At the HSE06 + Boltzmann transport with a constant relaxation time level, tetragonal palladium indium selenide (Pd5InSe) in P4/mmm (r2SCAN-optimized geometry) (remark: the same calculation in r2SCAN missed its lab check on Hall coefficients for a constant mean free path) shows a normal Hall coefficient at 295 K (low field along a, negative for n-type conduction) of -4.81 ×10⁻¹⁰ m³/C, an ordinary part of the weak-field Hall coefficient at 295 K for H//c (R_H < 0 if electron-like) of -0.833 ×10⁻¹⁰ m³/C and a direction-averaged initial slope dρ_H/dB of the ordinary Hall resistivity at 295 K (negative if electron-like) of -3.48 ×10⁻¹⁰ m³/C. At the PBEsol + Boltzmann transport with a constant mean free path level, antiperovskite CTlY3 (r2SCAN-optimized geometry) (remark: the same calculation in r2SCAN missed its lab check; its Fermi surface is small, so slight doping could change this greatly) shows an initial slope dρ_H/dB of the ordinary Hall resistivity at 295 K (negative if electron-like) of -140 ×10⁻¹⁰ m³/C. According to PBEsol + Boltzmann transport with a constant mean free path, tetragonal Zr-Ga compound Zr2Ga in I4/mcm (r2SCAN-optimized geometry) (remark: the same calculation in r2SCAN missed its lab check) has a normal Hall coefficient at 295 K (low field along a, negative for n-type conduction) of 1.46 ×10⁻¹⁰ m³/C, an ordinary part of the weak-field Hall coefficient at 295 K for H//c (R_H < 0 if electron-like) of 3.78 ×10⁻¹⁰ m³/C and a direction-averaged initial slope dρ_H/dB of the ordinary Hall resistivity at 295 K (negative if electron-like) of 2.23 ×10⁻¹⁰ m³/C. According to HSE06 + Boltzmann transport with a constant relaxation time, tetragonal lanthanum nickel carbide (La2Ni5C3) in P4/mbm (r2SCAN-optimized geometry) (remark: the same calculation in r2SCAN missed its lab check on Hall coefficients for a constant mean free path) has a normal Hall coefficient at 295 K (low field along a, negative for n-type conduction) of 21.2 ×10⁻¹⁰ m³/C, an ordinary part of the weak-field Hall coefficient at 295 K for H//c (R_H < 0 if electron-like) of 71.3 ×10⁻¹⁰ m³/C and a direction-averaged initial slope dρ_H/dB of the ordinary Hall resistivity at 295 K (negative if electron-like) of 37.9 ×10⁻¹⁰ m³/C. At the r²SCAN with spin–orbit coupling + Boltzmann transport with a constant relaxation time level, orthorhombic palladium boride (Pd2B) in Pnnm (after r2SCAN structural relaxation, unit cell with c < a < b) (remark: the same calculation in r2SCAN missed its lab check on Hall coefficients for a constant mean free path; so anisotropic that a polycrystal's value can lie far from the mean) shows a normal Hall coefficient at 295 K (low field along a, negative for n-type conduction) of 1.79 ×10⁻¹⁰ m³/C, a normal Hall coefficient at 295 K (low field along b, negative for n-type conduction) of -0.143 ×10⁻¹⁰ m³/C, an ordinary part of the weak-field Hall coefficient at 295 K for H//c (R_H < 0 if electron-like) of 1.12 ×10⁻¹⁰ m³/C and a direction-averaged initial slope dρ_H/dB of the ordinary Hall resistivity at 295 K (negative if electron-like) of 0.922 ×10⁻¹⁰ m³/C. According to PBEsol + Boltzmann transport with a constant relaxation time, orthorhombic lithium lanthanum germanide (LiLaGe2) in Pnma (crystal structure from r2SCAN, cell edges b, a, c in order of increasing length) (remark: the same calculation in r2SCAN missed its lab check on Hall coefficients for a constant mean free path; so anisotropic that a polycrystal's value can lie far from the mean) has a normal Hall coefficient at 295 K (low field along a, negative for n-type conduction) of -7.39 ×10⁻¹⁰ m³/C, a normal Hall coefficient at 295 K (low field along b, negative for n-type conduction) of -3.83 ×10⁻¹⁰ m³/C, an ordinary part of the weak-field Hall coefficient at 295 K for H//c (R_H < 0 if electron-like) of -0.579 ×10⁻¹⁰ m³/C and a direction-averaged initial slope dρ_H/dB of the ordinary Hall resistivity at 295 K (negative if electron-like) of -3.93 ×10⁻¹⁰ m³/C. At the LAK + Boltzmann transport with a constant mean free path level, La2Pd2Pb in P4/mbm (r2SCAN structure) (remark: the same calculation in r2SCAN missed its lab check; the mean Hall coefficient's sign depends on the scattering that is assumed) shows a normal Hall coefficient at 295 K (low field along a, negative for n-type conduction) of 0.861 ×10⁻¹⁰ m³/C, an ordinary part of the weak-field Hall coefficient at 295 K for H//c (R_H < 0 if electron-like) of -1.73 ×10⁻¹⁰ m³/C and a direction-averaged initial slope dρ_H/dB of the ordinary Hall resistivity at 295 K (negative if electron-like) of -0.003 ×10⁻¹⁰ m³/C. At the HSE06 + Boltzmann transport with a constant mean free path level, hexagonal Ca-Zn-Pb compound CaZnPb in P6_3/mmc (r2SCAN-optimized geometry) (remark: the same calculation in r2SCAN missed its lab check; the mean Hall coefficient's sign depends on the scattering that is assumed; so anisotropic that a polycrystal's value can lie far from the mean) shows a normal Hall coefficient at 295 K (low field along a, negative for n-type conduction) of -84.2 ×10⁻¹⁰ m³/C, an ordinary part of the weak-field Hall coefficient at 295 K for H//c (R_H < 0 if electron-like) of -4.26 ×10⁻¹⁰ m³/C and a direction-averaged initial slope dρ_H/dB of the ordinary Hall resistivity at 295 K (negative if electron-like) of -57.5 ×10⁻¹⁰ m³/C. According to r²SCAN with spin–orbit coupling + Boltzmann transport with a constant relaxation time, LaMg2Ni in Cmcm (r2SCAN structure, axes a < c < b) (remark: the same calculation in r2SCAN missed its lab check on Hall coefficients for a constant mean free path; a component's sign depends on the scattering that is assumed; so anisotropic that a polycrystal's value can lie far from the mean) has a normal Hall coefficient at 295 K (low field along a, negative for n-type conduction) of 8.44 ×10⁻¹⁰ m³/C, a normal Hall coefficient at 295 K (low field along b, negative for n-type conduction) of -1.90 ×10⁻¹⁰ m³/C, an ordinary part of the weak-field Hall coefficient at 295 K for H//c (R_H < 0 if electron-like) of -6.81 ×10⁻¹⁰ m³/C and a direction-averaged initial slope dρ_H/dB of the ordinary Hall resistivity at 295 K (negative if electron-like) of -0.090 ×10⁻¹⁰ m³/C. According to PBEsol + Boltzmann transport with a constant mean free path, hexagonal La-Hg compound LaHg3 in P6_3/mmc (r2SCAN-optimized geometry) (remark: the same calculation in r2SCAN missed its lab check; the mean Hall coefficient's sign depends on the scattering that is assumed) has a normal Hall coefficient at 295 K (low field along a, negative for n-type conduction) of -0.540 ×10⁻¹⁰ m³/C, an ordinary part of the weak-field Hall coefficient at 295 K for H//c (R_H < 0 if electron-like) of 1.68 ×10⁻¹⁰ m³/C and a direction-averaged initial slope dρ_H/dB of the ordinary Hall resistivity at 295 K (negative if electron-like) of 0.199 ×10⁻¹⁰ m³/C. At the r²SCAN with spin–orbit coupling + Boltzmann transport with a constant mean free path level, orthorhombic yttrium carbide (Y4C5) in Pbam (after r2SCAN structural relaxation, unit cell with c < a < b) (remark: the same calculation in r2SCAN missed its lab check) shows a normal Hall coefficient at 295 K (low field along a, negative for n-type conduction) of -2.31 ×10⁻¹⁰ m³/C, a normal Hall coefficient at 295 K (low field along b, negative for n-type conduction) of -3.98 ×10⁻¹⁰ m³/C, an ordinary part of the weak-field Hall coefficient at 295 K for H//c (R_H < 0 if electron-like) of 10.9 ×10⁻¹⁰ m³/C and a direction-averaged initial slope dρ_H/dB of the ordinary Hall resistivity at 295 K (negative if electron-like) of 1.54 ×10⁻¹⁰ m³/C. At the r²SCAN with spin–orbit coupling + Boltzmann transport with a constant mean free path level, IrTe2 in P-3m1 (r2SCAN structure) (remark: the same calculation in r2SCAN missed its lab check; without dispersion, so weakly bound layers or chains may lie too far apart; the mean Hall coefficient's sign depends on the scattering that is assumed) shows a normal Hall coefficient at 295 K (low field along a, negative for n-type conduction) of 2.34 ×10⁻¹⁰ m³/C, an ordinary part of the weak-field Hall coefficient at 295 K for H//c (R_H < 0 if electron-like) of 4.26 ×10⁻¹⁰ m³/C and a direction-averaged initial slope dρ_H/dB of the ordinary Hall resistivity at 295 K (negative if electron-like) of 2.98 ×10⁻¹⁰ m³/C. According to r²SCAN + Boltzmann transport with a constant relaxation time, Nb2PdS6 in C2/m (r2SCAN structure, axes b < c < a) (remark: this method missed its lab check on Hall coefficients for a constant mean free path; without dispersion, so weakly bound layers or chains may lie too far apart; it has a gap, or nearly one, in some functional, so may be no metal; the mean Hall coefficient's sign depends on the scattering that is assumed; so anisotropic that a polycrystal's value can lie far from the mean; numerically unsure, as it hardly conducts in one direction) has a direction-averaged initial slope dρ_H/dB of the ordinary Hall resistivity at 295 K (negative if electron-like) of 34.6 ×10⁻¹⁰ m³/C. According to r²SCAN + Boltzmann transport with a constant relaxation time, LaRu2Ge2 in I4/mmm (r2SCAN structure) (remark: this method missed its lab check on Hall coefficients for a constant mean free path; so anisotropic that a polycrystal's value can lie far from the mean) has a normal Hall coefficient at 295 K (low field along a, negative for n-type conduction) of 3.90 ×10⁻¹⁰ m³/C, an ordinary part of the weak-field Hall coefficient at 295 K for H//c (R_H < 0 if electron-like) of 3.63 ×10⁻¹⁰ m³/C and a direction-averaged initial slope dρ_H/dB of the ordinary Hall resistivity at 295 K (negative if electron-like) of 3.81 ×10⁻¹⁰ m³/C. According to HSE06 + Boltzmann transport with a constant relaxation time, WRh3 in P63/mmc (r2SCAN structure) (remark: the same calculation in r2SCAN missed its lab check on Hall coefficients for a constant mean free path) has a normal Hall coefficient at 295 K (low field along a, negative for n-type conduction) of 3.67 ×10⁻¹⁰ m³/C, an ordinary part of the weak-field Hall coefficient at 295 K for H//c (R_H < 0 if electron-like) of 10.2 ×10⁻¹⁰ m³/C and a direction-averaged initial slope dρ_H/dB of the ordinary Hall resistivity at 295 K (negative if electron-like) of 5.86 ×10⁻¹⁰ m³/C. At the PBEsol + Boltzmann transport with a constant mean free path level, Ti3O in P-31c (r2SCAN structure) (remark: the same calculation in r2SCAN missed its lab check; the mean Hall coefficient's sign depends on the scattering that is assumed; so anisotropic that a polycrystal's value can lie far from the mean) shows a normal Hall coefficient at 295 K (low field along a, negative for n-type conduction) of -3.09 ×10⁻¹⁰ m³/C, an ordinary part of the weak-field Hall coefficient at 295 K for H//c (R_H < 0 if electron-like) of 10.3 ×10⁻¹⁰ m³/C and a direction-averaged initial slope dρ_H/dB of the ordinary Hall resistivity at 295 K (negative if electron-like) of 1.37 ×10⁻¹⁰ m³/C. According to HSE06 + Boltzmann transport with a constant relaxation time, tetragonal tantalum chromium boride (Ta2CrB2) in P4/mbm (r2SCAN-optimized geometry) (remark: the same calculation in r2SCAN missed its lab check on Hall coefficients for a constant mean free path; a component's sign depends on the scattering that is assumed) has a normal Hall coefficient at 295 K (low field along a, negative for n-type conduction) of -21.8 ×10⁻¹⁰ m³/C, an ordinary part of the weak-field Hall coefficient at 295 K for H//c (R_H < 0 if electron-like) of -23.6 ×10⁻¹⁰ m³/C and a direction-averaged initial slope dρ_H/dB of the ordinary Hall resistivity at 295 K (negative if electron-like) of -22.4 ×10⁻¹⁰ m³/C. According to r²SCAN with spin–orbit coupling + Boltzmann transport with a constant mean free path, lacunar spinel GaSe8Ta4 (r2SCAN-optimized geometry) (remark: the same calculation in r2SCAN missed its lab check) has an initial slope dρ_H/dB of the ordinary Hall resistivity at 295 K (negative if electron-like) of -16.3 ×10⁻¹⁰ m³/C. At the r²SCAN with spin–orbit coupling + Boltzmann transport with a constant mean free path level, orthorhombic platinum nickel germanide (Pt2NiGe) in Fmmm (crystal structure from r²SCAN, cell edges a, b, c in order of increasing length) (remark: the same calculation in r2SCAN missed its lab check; the mean Hall coefficient's sign depends on the scattering that is assumed) shows a normal Hall coefficient at 295 K (low field along a, negative for n-type conduction) of 27.0 ×10⁻¹⁰ m³/C, a normal Hall coefficient at 295 K (low field along b, negative for n-type conduction) of 13.4 ×10⁻¹⁰ m³/C, an ordinary part of the weak-field Hall coefficient at 295 K for H//c (R_H < 0 if electron-like) of 9.73 ×10⁻¹⁰ m³/C and a direction-averaged initial slope dρ_H/dB of the ordinary Hall resistivity at 295 K (negative if electron-like) of 16.7 ×10⁻¹⁰ m³/C. According to HSE06 + Boltzmann transport with a constant relaxation time, cubic Nb-Ir compound Nb3Ir in Pm-3n (r2SCAN-optimized geometry) (remark: the same calculation in r2SCAN missed its lab check on Hall coefficients for a constant mean free path; the mean Hall coefficient's sign depends on the scattering that is assumed) has an initial slope dρ_H/dB of the ordinary Hall resistivity at 295 K (negative if electron-like) of 0.475 ×10⁻¹⁰ m³/C. According to r²SCAN + Boltzmann transport with a constant relaxation time, tetragonal Si3W5 (r2SCAN-optimized geometry) (remark: this method missed its lab check on Hall coefficients for a constant mean free path; a component's sign depends on the scattering that is assumed) has a normal Hall coefficient at 295 K (low field along a, negative for n-type conduction) of -2.73 ×10⁻¹⁰ m³/C, an ordinary part of the weak-field Hall coefficient at 295 K for H//c (R_H < 0 if electron-like) of 0.993 ×10⁻¹⁰ m³/C and a direction-averaged initial slope dρ_H/dB of the ordinary Hall resistivity at 295 K (negative if electron-like) of -1.49 ×10⁻¹⁰ m³/C. According to r²SCAN + Boltzmann transport with a constant relaxation time, tetragonal yttrium nickel boride (YNiB4) in I4/mmm (r2SCAN-optimized geometry) (remark: this method missed its lab check on Hall coefficients for a constant mean free path; a component's sign depends on the scattering that is assumed) has a normal Hall coefficient at 295 K (low field along a, negative for n-type conduction) of 2.28 ×10⁻¹⁰ m³/C, an ordinary part of the weak-field Hall coefficient at 295 K for H//c (R_H < 0 if electron-like) of -12.1 ×10⁻¹⁰ m³/C and a direction-averaged initial slope dρ_H/dB of the ordinary Hall resistivity at 295 K (negative if electron-like) of -2.52 ×10⁻¹⁰ m³/C. At the LAK + Boltzmann transport with a constant relaxation time level, tetragonal Pd-Ga compound PdGa5 in I4/mcm (r2SCAN-optimized geometry) (remark: the same calculation in r2SCAN missed its lab check on Hall coefficients for a constant mean free path; so anisotropic that a polycrystal's value can lie far from the mean) shows a normal Hall coefficient at 295 K (low field along a, negative for n-type conduction) of 5.43 ×10⁻¹⁰ m³/C, an ordinary part of the weak-field Hall coefficient at 295 K for H//c (R_H < 0 if electron-like) of 6.22 ×10⁻¹⁰ m³/C and a direction-averaged initial slope dρ_H/dB of the ordinary Hall resistivity at 295 K (negative if electron-like) of 5.69 ×10⁻¹⁰ m³/C. According to HSE06 + Boltzmann transport with a constant relaxation time, cubic Ti-Fe compound TiFe in Pm-3m (r2SCAN-optimized geometry) (remark: the same calculation in r2SCAN missed its lab check on Hall coefficients for a constant mean free path) has an initial slope dρ_H/dB of the ordinary Hall resistivity at 295 K (negative if electron-like) of 10.7 ×10⁻¹⁰ m³/C. At the PBEsol + Boltzmann transport with a constant mean free path level, cubic lanthanum iridium silicide (LaIrSi) in P2_13 (r2SCAN-optimized geometry) (remark: the same calculation in r2SCAN missed its lab check) shows an initial slope dρ_H/dB of the ordinary Hall resistivity at 295 K (negative if electron-like) of 8.43 ×10⁻¹⁰ m³/C. According to PBEsol + Boltzmann transport with a constant relaxation time, MgNi6Si6 in P6/mmm (r2SCAN structure) (remark: the same calculation in r2SCAN missed its lab check on Hall coefficients for a constant mean free path; a component's sign depends on the scattering that is assumed; so anisotropic that a polycrystal's value can lie far from the mean) has a normal Hall coefficient at 295 K (low field along a, negative for n-type conduction) of -1.83 ×10⁻¹⁰ m³/C, an ordinary part of the weak-field Hall coefficient at 295 K for H//c (R_H < 0 if electron-like) of 0.390 ×10⁻¹⁰ m³/C and a direction-averaged initial slope dρ_H/dB of the ordinary Hall resistivity at 295 K (negative if electron-like) of -1.09 ×10⁻¹⁰ m³/C. At the r²SCAN with spin–orbit coupling + Boltzmann transport with a constant mean free path level, D019 Ni3Zr in P6_3/mmc (r2SCAN-optimized geometry) (remark: the same calculation in r2SCAN missed its lab check; a component's sign depends on the scattering that is assumed; so anisotropic that a polycrystal's value can lie far from the mean) shows a normal Hall coefficient at 295 K (low field along a, negative for n-type conduction) of -4.29 ×10⁻¹⁰ m³/C, an ordinary part of the weak-field Hall coefficient at 295 K for H//c (R_H < 0 if electron-like) of 13.1 ×10⁻¹⁰ m³/C and a direction-averaged initial slope dρ_H/dB of the ordinary Hall resistivity at 295 K (negative if electron-like) of 1.50 ×10⁻¹⁰ m³/C. According to HSE06 + Boltzmann transport with a constant mean free path, Nb4B3C2 in Cmcm (r2SCAN structure, axes c < a < b) (remark: the same calculation in r2SCAN missed its lab check; so anisotropic that a polycrystal's value can lie far from the mean) has a normal Hall coefficient at 295 K (low field along a, negative for n-type conduction) of -5.75 ×10⁻¹⁰ m³/C, a normal Hall coefficient at 295 K (low field along b, negative for n-type conduction) of -5.76 ×10⁻¹⁰ m³/C, an ordinary part of the weak-field Hall coefficient at 295 K for H//c (R_H < 0 if electron-like) of -4.35 ×10⁻¹⁰ m³/C and a direction-averaged initial slope dρ_H/dB of the ordinary Hall resistivity at 295 K (negative if electron-like) of -5.29 ×10⁻¹⁰ m³/C. According to r²SCAN + Boltzmann transport with a constant mean free path, orthorhombic zirconium molybdenum silicide (ZrMoSi) in Pnma (crystal structure from r2SCAN, cell edges b, a, c in order of increasing length) (remark: this method missed its lab check; a component's sign depends on the scattering that is assumed; the bands' parts of the mean Hall coefficient nearly cancel, so unequal scattering could change even its sign) has a normal Hall coefficient at 295 K (low field along a, negative for n-type conduction) of 1.25 ×10⁻¹⁰ m³/C, a normal Hall coefficient at 295 K (low field along b, negative for n-type conduction) of -3.65 ×10⁻¹⁰ m³/C, an ordinary part of the weak-field Hall coefficient at 295 K for H//c (R_H < 0 if electron-like) of -0.658 ×10⁻¹⁰ m³/C and a direction-averaged initial slope dρ_H/dB of the ordinary Hall resistivity at 295 K (negative if electron-like) of -1.02 ×10⁻¹⁰ m³/C. According to HSE06 + Boltzmann transport with a constant mean free path, Sc5Rh2In4 in Pbam (r2SCAN structure, axes c < a < b) (remark: the same calculation in r2SCAN missed its lab check; a component's sign depends on the scattering that is assumed; so anisotropic that a polycrystal's value can lie far from the mean) has a normal Hall coefficient at 295 K (low field along a, negative for n-type conduction) of 1.65 ×10⁻¹⁰ m³/C, a normal Hall coefficient at 295 K (low field along b, negative for n-type conduction) of 0.545 ×10⁻¹⁰ m³/C, an ordinary part of the weak-field Hall coefficient at 295 K for H//c (R_H < 0 if electron-like) of -3.43 ×10⁻¹⁰ m³/C and a direction-averaged initial slope dρ_H/dB of the ordinary Hall resistivity at 295 K (negative if electron-like) of -0.412 ×10⁻¹⁰ m³/C. According to PBEsol + Boltzmann transport with a constant mean free path, tetragonal HfSeSi in P4/nmm (r2SCAN-optimized geometry) (remark: the same calculation in r2SCAN missed its lab check; so anisotropic that a polycrystal's value can lie far from the mean) has a normal Hall coefficient at 295 K (low field along a, negative for n-type conduction) of -30.9 ×10⁻¹⁰ m³/C, an ordinary part of the weak-field Hall coefficient at 295 K for H//c (R_H < 0 if electron-like) of 1.65 ×10⁻¹⁰ m³/C and a direction-averaged initial slope dρ_H/dB of the ordinary Hall resistivity at 295 K (negative if electron-like) of -20.1 ×10⁻¹⁰ m³/C. According to LAK + Boltzmann transport with a constant mean free path, orthorhombic tantalum boride (Ta5B6) in Cmmm (after r2SCAN structural relaxation, unit cell with a < c < b) (remark: the same calculation in r2SCAN missed its lab check) has a normal Hall coefficient at 295 K (low field along a, negative for n-type conduction) of -5.28 ×10⁻¹⁰ m³/C, a normal Hall coefficient at 295 K (low field along b, negative for n-type conduction) of -2.74 ×10⁻¹⁰ m³/C, an ordinary part of the weak-field Hall coefficient at 295 K for H//c (R_H < 0 if electron-like) of -0.579 ×10⁻¹⁰ m³/C and a direction-averaged initial slope dρ_H/dB of the ordinary Hall resistivity at 295 K (negative if electron-like) of -2.87 ×10⁻¹⁰ m³/C.